Computed values

| crystal | symmetry | case | measured | theory | remark | result |
|---|---|---|---|---|---|---|
| FeWSe₄ | P2/c | - | - | GGA-PBEsol | - | density 8.563 g/cm³; mean distance to the nearest neighbour 2.346 Å; lattice constant a 5.267 Å; lattice constant b 6.866 Å; lattice constant c 5.959 Å; β of the conventional cell 91.02 ° |
| CdZn₇S₈ | P3m1 | - | - | HSE | - | density 4.155 g/cm³; mean distance to the nearest neighbour 2.360 Å; lattice constant a 3.870 Å; lattice constant c 25.47 Å; mean distance from the S site to its 4 nearest neighbours 2.377 Å |
| TaCr₂InB₄ | Pmmm | - | - | r²SCAN | - | density 9.023 g/cm³; mean distance to the nearest neighbour 2.026 Å; lattice constant a 3.012 Å; lattice constant b 3.079 Å; lattice constant c 8.791 Å; mean distance from the Ta site to its 12 nearest neighbours 2.380 Å |
| CrMg₆ | Fm3̄m | - | - | r²SCAN | not the ground state | density 2.018 g/cm³; mean distance to the nearest neighbour 3.064 Å; lattice constant a 8.667 Å; mean distance from the Cr site to its 12 nearest neighbours 3.064 Å |
| MnPt₄Ni₃ | I4/mmm | - | - | GGA-PBEsol | - | density 16.12 g/cm³; mean distance to the nearest neighbour 2.606 Å; lattice constant a 3.801 Å; lattice constant c 14.43 Å; mean distance from the Mn site to its 12 nearest neighbours 2.646 Å |
| Ti₆MnCo | Cmmm | - | - | r²SCAN | - | density 5.536 g/cm³; mean distance to the nearest neighbour 2.625 Å |
| portlandite (CaH₂O₂) | - | - | density 2240 kg/m³ (hexagonal, 298 K), a = 3.593, c = 4.909 Å (portlandite (CdI2 type), 299 K, X-ray diffraction) | r²SCAN+rVV10 | - | density 2.344 g/cm³; mean distance to the nearest neighbour 1.242 Å; lattice constant a 3.568 Å; lattice constant c 4.761 Å; mean distance from the O site to its first shell of neighbours 0.964 Å |
| Ni₅CdP | P4/mmm | - | - | r²SCAN | - | density 8.568 g/cm³; mean distance to the nearest neighbour 2.318 Å; lattice constant a 3.633 Å; lattice constant c 6.417 Å; mean distance from the Cd site to its 12 nearest neighbours 2.626 Å |
| LiFeF₆ | R3̄ | - | - | GGA-PBEsol | - | density 2.725 g/cm³; mean distance to the nearest neighbour 1.806 Å; lattice constant a 8.412 Å; lattice constant c 5.272 Å; mean distance from the Li site to its 12 nearest neighbours 2.695 Å |
| SrGeCl₆ | R3̄m | - | - | r²SCAN | - | density 2.736 g/cm³; mean distance to the nearest neighbour 2.391 Å; lattice constant c 7.388 Å; mean distance from the Cl site to its first shell of neighbours 2.305 Å |
| Na₃NbSe₂Te₂ | Fmm2 | - | - | HSE | - | density 4.031 g/cm³; mean distance to the nearest neighbour 2.717 Å; lattice constant a 10.18 Å; lattice constant b 11.71 Å; lattice constant c 7.955 Å; mean distance from the Na site to its 6 nearest neighbours 3.280 Å |
| Ca₄As₂HBr | R3m | R3m-type order, 30% pairs of dissimilar atoms | - | r²SCAN | - | density 3.109 g/cm³; mean distance to the nearest neighbour 2.849 Å; lattice constant a 4.276 Å; lattice constant c 79.14 Å |
| Ag₃AlS₄ | Amm2 | - | - | r²SCAN | - | density 4.530 g/cm³; mean distance to the nearest neighbour 2.339 Å |
| Hg₄Se₂STe | I4̄2m | - | - | r²SCAN | - | density 7.723 g/cm³; mean distance to the nearest neighbour 2.640 Å; lattice constant a 6.226 Å; lattice constant c 12.43 Å; mean distance from the Hg site to its 4 nearest neighbours 2.697 Å |
| Ti₂SnSSe₅ | P3m1 | - | - | r²SCAN+D3(BJ) | - | density 5.155 g/cm³; mean distance to the nearest neighbour 2.574 Å; lattice constant a 3.628 Å; lattice constant c 18.12 Å; mean distance from the Ti site to its 6 nearest neighbours 2.544 Å |
| HfCoGa5 | P4/mmm | - | - | r²SCAN | - | density 8.871 g/cm³; mean distance to the nearest neighbour 2.541 Å; lattice constant a 4.098 Å; lattice constant c 6.531 Å; mean distance from the Hf site to its 14 nearest neighbours 2.925 Å |
| Mo₃Fe | Pm3̄n | - | - | r²SCAN | - | density 9.694 g/cm³; mean distance to the nearest neighbour 2.523 Å; lattice constant a 4.901 Å; mean distance from the Mo site to its 14 nearest neighbours 2.848 Å |
| Hg₃PdGa₂Al₃ | P6̄2m | - | - | GGA-PBEsol | - | density 9.220 g/cm³; mean distance to the nearest neighbour 2.698 Å; lattice constant a 7.129 Å; lattice constant c 3.799 Å; mean distance from the Hg site to its 11 nearest neighbours 3.016 Å |
| YPo | R3̄m | - | - | GGA-PBEsol | - | density 8.094 g/cm³; mean distance to the nearest neighbour 3.127 Å; lattice constant a 4.383 Å; lattice constant c 11.02 Å; mean distance from the Y site to its 6 nearest neighbours 3.127 Å |
| Ba4N2BrI | R-3m | - | - | r²SCAN | - | density 5.319 g/cm³; mean distance to the nearest neighbour 2.997 Å; lattice constant a 4.173 Å; lattice constant c 48.69 Å; mean distance from the Ba site to its 3 nearest neighbours 2.813 Å |
| HfMoNb | P3m1 | - | - | r²SCAN | - | density 11.15 g/cm³; mean distance to the nearest neighbour 2.787 Å; lattice constant a 4.585 Å; lattice constant c 3.005 Å; shortest distance from Mo to another atom 2.765 Å |
| CoAgNi5 | R3m | - | - | GGA-PBEsol | - | density 9.613 g/cm³; mean distance to the nearest neighbour 2.451 Å; lattice constant a 2.528 Å; lattice constant c 43.09 Å; mean distance from the Ni site to its 12 nearest neighbours 2.513 Å |
| Mg₂AgAlS₄ | I4̄ | - | - | HSE | - | density 2.942 g/cm³; mean distance to the nearest neighbour 2.348 Å |
| Nb₂Ir₅Mn | Amm2 | - | - | r²SCAN | - | density 16.76 g/cm³; mean distance to the nearest neighbour 2.708 Å; lattice constant a 4.458 Å; lattice constant b 5.591 Å; lattice constant c 9.553 Å; mean distance from the Nb site to its 12 nearest neighbours 2.770 Å |